DFT results

With r2SCAN, we obtain for the (101) surface of CaAu4Ag2 (I4/mmm) (8.5 Å film) a density of states within about 0.2 eV of the Fermi level of 0.279 states/eV per atom.
Calculations on a neutral O vacancy (next to 1 Cd) in Ba2CdZnO2S2 (P3m1) (32-atom cell) with HSE06 yield a computed widest gap near the Fermi level of 1.628 eV and a computed gap between filled and empty levels of 1.628 eV.
With HISS, we obtain for a (11-20)-oriented surface of Sr2P (R-3m) (11.1 Å film) (remark: doubtful: it includes the strain energy of another functional's geometry) a surface energy of 0.6 J/m².
With optB88-vdW, we obtain for the (001) surface of PtCu4 (I4/m) (5.5 Å film) a density of states within about 0.2 eV of the Fermi level of 0.345 states/eV per atom.
With HSE06, we obtain for Zn13Fe2S6Se9 (P1) (close pair) a computed widest gap near the Fermi level of 2.464 eV, a computed gap between filled and empty levels of 2.464 eV, a net spin moment of the cell of 8 μB and a largest spin moment on one atom of 3.575 μB.
With r2SCAN+SOC, we obtain for Bi substituting for Pt in orthorhombic PtSi (Pnma) (1 in 16) a density of states within about 0.4 eV of the Fermi level of 0.307 states/eV per atom.
With r2SCAN+D4, we obtain for alpha-arsenic tritelluride (C2/m) a computed band gap of 0.5 eV. When it is measured, the band gap is 1.0 eV (298 K).
Calculations on a (110)-oriented surface of YScZnIn (F-43m) (5.0 Å film) with r2SCAN+rVV10 yield a surface energy of 1.3 J/m².
With optB88-vdW, we obtain for a (010)-oriented surface of alpha-rubidium telluride (5.5 Å film) an electron affinity of 1.5 eV. Experimentally, Rb2Te (phase not stated) has an electron affinity of 0.5 eV.
Calculations on LaScPd2Ga2 (P-3m1) with PET-MAD-S 1.6 (machine-learned potential) yield a lowest optical phonon at the zone centre (negative if imaginary) of 65.27 cm⁻¹.
With r2SCAN, we obtain for a neutral In vacancy (VIn) in Nb4InGaC2 (P-6m2) (32-atom cell, from the pure elements) a formation energy of 2.3 eV.
Calculations on RaCd2Sb2 (P-3m1) with PET-MAD-S 1.6 (machine-learned potential) yield an elastic constant C44 of 9.82 GPa, a Poisson's ratio (Hill average) of 0.315, a longitudinal speed of sound in a polycrystal of 3.046 km/s, a transverse speed of sound in a polycrystal of 1.584 km/s and an elastic Debye temperature of 162.6 K.
With r2SCAN, we obtain for Co2Pt (C2/m) a volume of 13 Å³ per atom.
Calculations on neutral H at an interstitial site (H_i) in Mg2IrAl3 (R-3m) (24-atom cell) with r2SCAN yield a largest shift of a host atom of 0.090 Å.
Calculations on Bi at a substitutional site (BiSe) in gray selenium (1 in 27) with rev-vdW-DF2 (remark: doubtful) yield a substitution energy of -0.1 eV.
Calculations on a neutral As vacancy (VAs) (site 2 of 4) in Ga4AlAs4Sb (R3m) (30-atom cell) with r2SCAN+rVV10 yield a computed gap between filled and empty levels of 0.000 eV.